Q: What does r²SCAN give for K2H2Se in C2/c (on the lattice of K2H2Te) (remark: without LO-TO splitting)?
A: The ω_max(Γ) is 4271 cm^-1.

Task: estimate the HSE06 result for trigonal Mg₂Y₃In in #164.
Answer: lowest ω_opt(Γ) (< 0 if imaginary) 78.40 cm^-1

Q: What does GGA-PBEsol give for tetragonal Ir₂PtNi in #119 (+1.5% biaxial strain in the (001) plane)?
A: The lowest ω_opt(Γ) (< 0 if imaginary) is 140.4 cm^-1.

Q: What does r²SCAN give for monoclinic Cs₅HBr₄ in #12?
A: The average distance between Br and its 6 nearest neighbours is 3.633 Å.

Q: What does r²SCAN give for monoclinic Ba₂MgCdZn₂Se₆ in #12 (-1.6% biaxial strain in the (010) plane)?
A: The lowest ω_opt(Γ) (< 0 if imaginary) is 42.84 cm^-1, the ε∞ (isotropic average) is 6.128 and the zero-frequency electronic refractive index (directional average) is 2.475.

Task: estimate the HSE06 result for trigonal LiYTe₂ in #156.
Answer: calculated direct band gap 2.971 eV and direction-averaged hole mass mh (harmonic mean) 0.358 m_0

Q: What does r²SCAN give for triclinic Sr₂MoWO₆ in #2?
A: The V/N is 12.6 Å³ per atom.

Task: estimate the GGA-PBEsol result for tetragonal Ta₂CO in #123.
Answer: V/N 10.9 Å³ per atom

Task: estimate the GGA-PBEsol result for Sn7Se5Te2 in R-3m (+4.5% shear strain between [11-20] and [0001]).
Answer: lowest ω_opt(Γ) (< 0 if imaginary) -26.99 cm^-1

Q: What does HSE06 give for rhombohedral CsNbO₃ in #160?
A: The calculated band gap is 4.80 eV.

Task: estimate the r²SCAN result for tetragonal Pd₅GaSe in #123.
Answer: calculated band gap 0.00 eV

Task: estimate the rigid-ion Morse (force field) result for Zn2Sn2GeO8 in C2.
Answer: V/N 11.7 Å³ per atom

Task: estimate the r²SCAN result for trigonal GaAl₃As₃Sb in #156 (+2.4% biaxial strain in the (0001) plane, other dimensions held) (remark: without LO-TO splitting).
Answer: ω_max(Γ) 360 cm^-1

Q: What does PBEsol+U give for ZnCdO2 in P4/mmm (+1.2% uniaxial strain along [001])?
A: The lowest ω_opt(Γ) (< 0 if imaginary) is -190.7 cm^-1.

Task: estimate the PET-MAD-S 1.6 (machine-learned potential) result for hexagonal MgScAu₂ in #194.
Answer: formation energy from the elements -0.72 eV/atom

Task: estimate the r²SCAN result for rhombohedral BaTiO₃ (-1.6% uniaxial strain along [1-100]).
Answer: energy relative to the unstrained structure 2.238 meV/atom and uniaxial tensile stress (negative in compression) -3.644 GPa